First-principles data

## TiAl2 in I41/amd
r2SCAN results
rms displacement along one axis at 298 K (Ti): 0.064 Å
rms displacement along one axis at 298 K (Al): 0.072 Å

## Al2TeS2 in I41md, at 300 K
r2SCAN+rVV10 results
lattice thermal conductivity: 5.4 W/(m K)
isotopically pure lattice thermal conductivity: 5.5 W/(m K)
lattice thermal conductivity in 100 nm grains: 2.6 W/(m K)
lattice thermal diffusivity: 3.8 mm²/s
isochoric heat capacity: 1.42 MJ/(m³ K)
heat capacity weighted anharmonic linewidth percent of frequency: 0.93